1. Bi₂TaNbSe₈, freestanding sheet: DFT (PBE) (remark: doubtful: it includes the strain energy of another functional's geometry) ΔE_mix vs. isostructural 2D BiTaSe₄ and 2D BiNbSe₄ 0.089 meV atom⁻¹